Compound  Symmetry  System  Method  Remark  Result
bare Ru(0001)  -  O atom (bonded to C) of intact adsorbed COS, coverage 0.99 per nm²  PBEsol ΔSCF on r2SCAN+rVV10 geometries  not checked against measurements; at best metastable, as a reacted form is lower  BE(O 1s) + Φ(adsorbate-free surface) − BE(O 1s, O bonded to C in COS gas) -2.53 eV
Co(tmeda)Cl2 adsorbed on Si-terminated CoSi2(111) precovered with 8.1 H per nm²  -  1.49 nm² cell, tmeda: tetramethylethylenediamine  r2SCAN+rVV10//rev-vdW-DF2  the same calculation in rev-vdW-DF2 missed its lab check on clean surfaces; an adsorbed state may be short-lived; it may split as it lands; the layer has a lower arrangement that the search missed  adsorption energy (negative values indicate binding) -2.17 eV
the aqueous equilibrium [Sn(C3H2O4)(H2O)2] + C3H2O4²⁻ ⇌ [Sn(C3H2O4)2]²⁻ + 2 H2O  -  ligand, in any protonation state: malonate  ωB97M-V/C-PCM//B3LYP-D4 with no outer waters  the same calculation in ωB97M-V/SMD missed its lab check  log₁₀ K_bind (25 °C) 16.8
bismuth-doped TiO2 anatase with interstitial hydrogen (1 Bi in place of Ti and 1 H_int in 16 formula units)  -  lowest-energy arrangement found, stress-free relaxation, space group Pm, anatase axes a ≤ b, mechanically clamped single domain at 0 K  DFT (LDA)  the same calculation in r2SCAN+rVV10 missed its lab check  average static dielectric constant 40.0; static relative permittivity along the a axis 45.8; static dielectric constant along b 48.7; static permittivity parallel to the c axis 25.5
unsaturated bond on a Ge atom bonded to three other Ge atoms, close to the interface of HfO2 on Ge(001)  -  0.7 Å into the Ge from interface 2, the lower (001) face of Ge against HfO2, total charge 0, reaction: Ge-H + HF → Ge-F + H2  HISS  one path at one site in one model; an end point may not be fully relaxed; more than one step, with one saddle converged; HSE06 and r2SCAN have different tops; not checked against measurements  energy of the transition state with respect to a lone neutral passivated site and a free HF molecule 0.48 eV
SF6 adsorbed on the hydroxylated monoclinic HfO2 (001) surface (7.6 bridging OH/nm²)  -  adsorbed as the whole molecule, 0.95 per square nanometre  RPBE-D3//r2SCAN+rVV10  not checked against measurements  E_ads (negative for stable adsorption) -0.24 eV
gaseous GeCl2Br2  -  name: dibromodichlorogermane  binary-encounter-Bethe (BEB) theory on Hartree-Fock orbitals with an ωB97M-V threshold  this method missed its lab check  maximum total EI cross section 15.9 Å²
a-Ga-Zn-O (cation ratio Ga:Zn = 5:1)  -  O atom (bonded to 2 Ga and 1 Zn at 1.82 to 1.98 Å), defect-free, melt-quenched sample 3  LAK on r2SCAN geometries  such values missed their lab check; a learned potential made the glass  ¹⁷O QCC (C_Q) 5.59 MHz
bare InAs(110) surface  -  reaction AsH2C(CH3)3(g) → AsHC(CH3)3* + H* (dissociative adsorption; AsHC(CH3)3 goes to the In atom and H to the As atom) at two bonded surface atoms (bare In and bare As), 1.57 nm² surface cell  transition-state theory on rev-vdW-DF2//r2SCAN+rVV10  r2SCAN+rVV10 missed its lab check on barriers  log10(k/s⁻¹) from the adsorbed state at 400 °C 4.6; log10(k/s⁻¹) from the adsorbed state at 550 °C 6.1; log10(k/s⁻¹) from the adsorbed state at 700 °C 7.1
(010)-oriented monoclinic ZrO2 between two (001)-oriented TiN electrodes with O added at an areal density of 5.5 nm⁻²  -  Zr atom (bonded to 6 O at 2.04 to 2.21 Å; bonded to the added O; 3.1 Å into the monoclinic ZrO2(010) from the electrode's outer plane) at interstitial O (4.3 Å into the monoclinic ZrO2(010) from the electrode's outer plane) in a stack  PBEsol ΔSCF on r2SCAN geometries  atoms' shifts narrowly missed their lab check; one small model of the interface; includes a wider rearrangement of the stack; without the defect, a final state screened by an electron from the metal, up to 1 eV under the poorly screened one; a final state screened by an electron from the metal, up to 1 eV under the poorly screened one  Zr 3d binding energy shift with respect to the same atom without the defect -0.41 eV; initial-state component of the Zr 3d CLS vs. the same atom in the defect-free cell -0.50 eV; core-hole screening contribution to the Zr 3d shift with respect to the same atom in the absence of the defect 0.09 eV
reduced-density amorphous InGaZnO4 (ρ = 4.75 g cm⁻³)  -  H on metal at an O vacancy holding two H (charge 0)  DFT (r2SCAN)  such values missed their lab check, which had only other elements; a learned potential made the glass; some sites include a lasting rearrangement of the glass  mean magnitude of the ²H quadrupolar coupling constant C_Q over 20 sites 0.062 MHz; min abs(C_Q) for ²H over 20 sites 0.030 MHz; ²H nuclear quadrupole coupling constant C_Q (absolute value, maximum over 20 sites) 0.095 MHz; variability (1 SD) in the magnitude of the ²H QCC (C_Q) across 20 sites 0.018 MHz; mean absolute value of C_Q(H-2) over the 5 sites bonded to 1 Ga plus 1 Zn 0.074 MHz; mean magnitude of the nuclear quadrupole coupling constant C_Q of ²H over the 3 sites bonded to 2 In 0.052 MHz
HF2⁻-induced Si–Si cleavage of SiH2(SiH3)-SiH3 in water (cluster model for Si)  -  1 M etchant, 2 more waters treated explicitly, associative channel, distinct from the lowest-lying path found  r2SCAN-D4/SMD//B3LYP-D4  this method missed its lab check  effective activation Gibbs energy at 25 °C (maximum rise above the lowest preceding minimum, reactants included) 100.7 kJ mol⁻¹
Al[CH3C(NCH3)2](CH3)2 adsorbed at the Al-terminated (10-11) facet of Ni2Al3  -  Me-amd: N,N'-dimethylacetamidinate  rev-vdW-DF2  this method missed its lab check on binding energies  Gibbs free energy change on adsorption (harmonic) at 200 °C and 10 Pa -0.57 eV; Gibbs free energy change on adsorption (harmonic) at 300 °C and 10 Pa -0.22 eV; Gibbs free energy change on adsorption (harmonic) at 400 °C and 10 Pa 0.13 eV
diffusion of the Ru self-interstitial along the coincidence interface of RuAl(110) with O-terminated α-quartz SiO2(0001)  -  coincidence-site match of 10:6 surface cells, θ = 0°, SiO2 strain 1.1%, -1%  DFT (r2SCAN)  this method missed its lab check; an idealized interface; the defect's lowest form includes an antisite, and might come apart; a path might leave an antisite behind; the host has moments that may be an artifact; not relaxed in its magnetic state; the interface was relaxed in a higher electronic state  activation energy for migration along [001] 2.46 eV; activation energy for migration along [1-10] 2.46 eV; excess migration barrier over bulk for the easiest direction 2.39 eV; migration barrier in the easiest direction minus the bulk's, plus the segregation energy -1.91 eV
diamond (C)  -  oxygen–magnesium complex (O_C–Mg_C), charge +2, spin 1, about C3v symmetry, nucleus: Mg with 1 O at 1.77 Å and 11 C at 1.87 to 2.57 Å, part of the defect, 1.87 Å from the atom with the most spin  r2SCAN on HSE06 geometries  -  ²⁵Mg quadrupolar coupling constant CQ -4.31 MHz; Voronoi spin population of the atom 0.120 electrons
the gas-phase oxidative addition Ni(CO)3 + N2H4 → Ni(NH2)2(CO)3  -  -  PBE0-D3(BJ) on a saddle from the learned potential OrbMol-v2  not checked against measurements; DFT didn't confirm this saddle  triplet transition-state electronic energy versus separated reactants 246.3 kJ mol⁻¹
Bi3SbTe6  R-3m  H on Te's site, an ordered alloy, on the 6c site with 3 Bi neighbours at a mean 3.07 Å  r2SCAN+rVV10  -  net atomic charge of H from Bader analysis, defect charge state +1 -0.35 e; net atomic charge of H from Bader analysis, defect charge state -3 -0.28 e
ZnO  P6_3mc, no. 186  cleavage fracture on (0001) planes, wurtzite, cleaved between planes 1.98 Å apart, Zn-terminated on one face and O-terminated on the other  DFT (r2SCAN)  not checked against measurements  ideal cleavage strength (rigid separation) 29.3 GPa; opening δ at σ_max 0.45 Å
a-InGaZnO (In:Ga:Zn = 2:1:1)  -  O atom (bonded to 1 In, 1 Ga and 1 Zn; 2.83 Å from the defect) at an O vacancy holding one H (charge -1; as H on metal; the missing O was bonded to 1 In, 1 Ga and 1 Zn; nearest metals Zn at 1.5 Å, Ga at 1.8 Å, In at 2.0 Å, Ga at 2.7 Å and Zn at 3.5 Å)  HSE06 on r2SCAN geometries  such values missed their lab check; a learned potential made the glass; the structure isn't a minimum in HSE06; it may ionize in a larger cell; metals trap two of the electrons, and in HSE06 such forms are almost never as stable as charge +1  ¹⁷O QCC (C_Q) 4.46 MHz
C on O's site near the interface of amorphous Al2O3 on amorphous InGaZn4O7  -  0.3 Å into the amorphous Al2O3 from interface 1  HISS  one site in one model; one charge is only metastable; includes a wider rearrangement of the stack; the same calculation in HSE06 missed its lab check  +2/+1 trap level above the valence band edge of amorphous InGaZn4O7 3.59 eV
c-In2O3  -  zirconium–zinc complex (Zr_In–Zn_In), charge +1, spin 1/2, on the In site with 6 O at a mean 2.19 Å and the In site with 6 O at a mean 2.19 Å, about C1 symmetry, nucleus: Zr with 6 O at 2.06 to 2.19 Å, part of the defect, 6.17 Å from the atom with the most spin  PBEsol on HSE06 geometries  the isotropic part lacks core polarization  ⁹¹Zr dipolar hyperfine term T (A∥ = a_iso + 2T) -0.21 MHz
reaction Ru(C6H6)(chd)* → Ru(cyclo[CH2CHCHCHCHCH])(C6H6)* + H* on Al-terminated RuAl(100) precovered with 6.2 CH3 per nm²  -  1.61 nm² cell, chd: 1,3-cyclohexadiene  optB88-vdW//rev-vdW-DF2  the same calculation in rev-vdW-DF2 missed its lab check on clean surfaces' barriers  activation energy from the adsorbed reactant 0.84 eV; ΔETS relative to the clean surface (gas-phase reference for both) -0.20 eV
S in place of one Si atom in the top plane of the Mo/Si-terminated tetragonal MoSi2(110) surface  -  S relaxes off the site  r2SCAN+rVV10 on rescaled rev-vdW-DF2 geometries  the same calculation in rev-vdW-DF2 missed its lab check on pure metals  S_Si defect formation energy with chemical potentials from gas-phase H2S minus H2 for S and the elemental solid for Si -0.97 eV; ΔE_seg (this site minus the equivalent site at 4.5 Å depth) -2.32 eV
pre-reaction complex for the gas-phase abstraction reaction YCl3 + SiCl3 → YCl2 + SiCl4  -  total electron spin 1/2  ωB97X-D3(BJ)  -  Y–Cl distance (bond broken in the reaction) 2.56 Å; yttrium-chlorine bond order from Mayer analysis for the bond that the reaction breaks 0.66; r_Si–Cl (bond formed during the reaction) 2.58 Å; Mayer bond order of the Si–Cl bond formed in the reaction 0.45